Q: What does r2SCAN+rVV10 with HSE06 band edges give for NaN3(01-12)/La4Ti3O12(10-14)?
A: The VBO (NaN3 − La4Ti3O12) is 0.31 eV and the CBO (NaN3 − La4Ti3O12) is 1.05 eV.

Task: estimate the r2SCAN+rVV10 result for Cu(001) on a ReB2(10−10) (rhenium diboride structure) substrate.
Answer: W_sep 3.88 J/m^2, W_ad (capped at 2γ_metal) 3.88 J/m^2, Young–Dupré contact angle 23 degrees and vertical distance across the interface 1.73 Å

Task: estimate the r2SCAN+rVV10 result for F-43m GaN(110) on Ia-3 Dy2O3(110).
Answer: W_sep 1.69 J/m^2, shortest interatomic distance across the interface 1.86 Å and interface dipole Δ 2.30 eV

Task: estimate the r2SCAN result for the LaRh2/diamond(111) metal-semiconductor junction.
Answer: interfacial energy 3.64 J/m^2

Q: What does r2SCAN with HSE06 band edges give for the Ru/AlP(110) metal-semiconductor junction (remark: this method failed a lab check: a barrier's change between two contacts on one III–V crystal; this method failed a lab check: a barrier's change between two nitrides or other such compounds on Si or Ge)?
A: The n-type SBH is 0.60 eV and the p-type SBH is 1.66 eV.

Task: estimate the r2SCAN+rVV10 result for F-43m BeSe(100) on I-4 ZnIn2Se4(100).
Answer: W_sep 1.08 J/m^2, shortest interatomic distance across the interface 2.15 Å and interface dipole Δ 0.75 eV

Task: estimate the r2SCAN+rVV10 with HSE06 band edges result for Pnma Sb2S3(100) on Pnma YScO3(001).
Answer: VBO (Sb2S3 − YScO3) 1.38 eV and CBO (Sb2S3 − YScO3) -3.14 eV

Task: estimate the r2SCAN result for Sb in place of Si at the interface of NiSi2(001) on Si(001) (0.84×10¹⁴ per cm²) (remark: an idealized interface; this method failed its lab check).
Answer: impurity energy at the interface relative to the Si interior -0.27 eV and energy to transfer the dopant from the NiSi2 interior to the interface -1.27 eV

Q: What does r2SCAN+rVV10 with HSE06 band edges give for TiS3(001)/TiO2(100) [P42/mnm]?
A: The VBO (TiS3 − TiO2) is 2.42 eV and the CBO (TiS3 − TiO2) is 0.13 eV.

Task: estimate the r2SCAN+rVV10 with HSE06 band edges result for a CuAl(11-2)/Ba3P14(011) stack (remark: this method failed a lab check: a barrier's change between two metals on one substrate).
Answer: n-type SBH 0.80 eV and p-type SBH 1.64 eV

Q: What does r2SCAN+rVV10 with HSE06 band edges give for a Ta(110)/Si3Ge(112) [diamond structure (110)] stack (remark: this method failed a lab check: a barrier's change between two metals on one substrate)?
A: The n-type SBH is 0.40 eV and the p-type SBH is 0.42 eV.

Task: estimate the r2SCAN result for the Zr0.8Ta0.2O2.1–4H-SiC interface (remark: a learned potential made the glass).
Answer: volumetric mass density of the gate dielectric 5.717 g/cm^3 and ion-clamped dielectric constant of the insulator 4.377

Q: What does r2SCAN+rVV10 give for the AlGaN2(010)/NiSi(011) interface (remark: this method missed its lab check)?
A: The zero-frequency relative permittivity of the film's bulk crystal in the out-of-plane direction is 8.62 and the bulk ε_∞ of the film material along the surface normal is 4.74.

Q: What does dielectric-dependent PBE0 give for the In2O3–1L-WSe2 interface (remark: a learned potential made the glass; this method failed its lab check)?
A: The calculated dielectric film band gap (E_g) is 2.353 eV.

Q: What does r2SCAN with HSE06 band edges give for the Sr5Ge3/GaAs(001) metal-semiconductor junction (remark: this method failed its lab check)?
A: The n-type SBH is 0.82 eV and the p-type SBH is 0.41 eV.

Task: estimate the r2SCAN result for Sb in place of Si at the interface of SiO2 on Si(111), abrupt model (1.95×10¹⁴ per cm²) (remark: a nearly equal site gives another shift; includes band bending; an idealized interface; this method failed its lab check).
Answer: ΔV_dopant (electron energy, SiO2 − Si) -0.55 eV

Q: What does r2SCAN+rVV10 give for P6222 NbSi2(10-10) on C2/m In2Si2O7(010) (remark: this method failed a lab check: work of separation)?
A: The W_sep is 2.50 J/m^2.

Task: estimate the r2SCAN+rVV10 with HSE06 band edges result for Bi2O2Se(103)/GaP(110).
Answer: VBO (Bi2O2Se − GaP) -0.22 eV

Q: What does r2SCAN+rVV10 with HSE06 band edges give for RbCaF3(110)/rhombohedral BaTiO3(11-20)?
A: The VBO (RbCaF3 − BaTiO3) is -3.03 eV and the CBO (RbCaF3 − BaTiO3) is 2.02 eV.

Task: estimate the r2SCAN with HSE06 band edges result for the BeCu/β-Ga2O3(100) metal-semiconductor junction (remark: this method failed its lab check).
Answer: n-type SBH 0.02 eV and p-type SBH 4.16 eV

Q: What does HSE06 with spin–orbit coupling give for In0.5Ga0.5As0.625Sb0.375/AlSb0.8125As0.1875, (001) orientation, at the in-plane lattice constant of AlSb0.8125As0.1875?
A: The CBO (AlSb0.8125As0.1875 − In0.5Ga0.5As0.625Sb0.375) is 0.991 eV, the VBO (In0.5Ga0.5As0.625Sb0.375 − AlSb0.8125As0.1875) is 0.218 eV, the calculated bandgap of In0.5Ga0.5As0.625Sb0.375 is 0.283 eV and the calculated bandgap of AlSb0.8125As0.1875 is 1.492 eV.

Task: estimate the r2SCAN with hybrid band edges result for the Y0.6Si0.4O1.7–4H-SiC interface (remark: a learned potential made the glass; this method failed a lab check: barrier for electrons).
Answer: CBO (Y0.6Si0.4O1.7 − 4H-SiC) 1.328 eV

Q: What does r2SCAN give for a Pt3Be gate on ZrO2 (remark: a learned potential made the glass; this method failed a lab check: effective work function on HfO₂)?
A: The WF_eff is 4.961 eV.

Task: estimate the r2SCAN+rVV10 result for Re(0001) on a ZrO2(101) (tetragonal zirconia structure) substrate (remark: this method failed a lab check: a work of adhesion's change between two substrates).
Answer: W_sep 1.55 J/m^2, W_ad (capped at 2γ_metal) 1.55 J/m^2 and Young–Dupré contact angle 121 degrees

Task: estimate the r2SCAN result for largely disordered NiZr on amorphous Al2O3 with 7 O/nm² between them (remark: a learned potential made the glass).
Answer: vacuum work function of the separated metal slab 3.715 eV

Task: estimate the HSE06 result for MgSiAs2(101)/AgGaS2(101), fit 3 (remark: this method missed its lab check).
Answer: VBO (MgSiAs2 − AgGaS2) 0.29 eV and CBO (MgSiAs2 − AgGaS2) -0.24 eV

Q: What does r2SCAN+rVV10 give for the LaPb3(110)/VN(100) interface?
A: The W_sep is 1.23 J/m^2, the shortest interatomic distance across the interface is 2.46 Å and the work function of LaPb3 minus that of VN is -0.50 eV.

Q: What does HSE06 with spin–orbit coupling give for GaSb/In0.625Al0.375As0.5625Sb0.4375, (001) orientation, at the in-plane lattice constant of GaSb?
A: The CBO (In0.625Al0.375As0.5625Sb0.4375 − GaSb) is -0.249 eV, the VBO (GaSb − In0.625Al0.375As0.5625Sb0.4375) is 0.425 eV, the calculated bandgap of GaSb is 0.589 eV and the calculated bandgap of In0.625Al0.375As0.5625Sb0.4375 is 0.764 eV.

Q: What does r2SCAN+rVV10 with HSE06 band edges give for I4/m Zr5Te4(110) on C2/c CaGa4O7(110) (remark: this method failed a lab check: a barrier's change between two metals on one substrate)?
A: The n-type SBH is 0.66 eV and the p-type SBH is 3.83 eV.

Q: What does r2SCAN+rVV10 with HSE06 band edges give for CsPbF3(100)/Ca2ZnN2(001)?
A: The VBO (CsPbF3 − Ca2ZnN2) is -0.69 eV.

Q: What does r2SCAN+rVV10 give for the Ni2In3(0001)/BaSe3(100) interface (remark: this method failed a lab check: work of separation)?
A: The W_sep is 1.81 J/m^2.

Q: What does r2SCAN+rVV10 give for P6/mmm TaB2(10-11) on I-42d CuGaTe2(110) (remark: this method failed a lab check: work of separation)?
A: The W_sep is 1.09 J/m^2.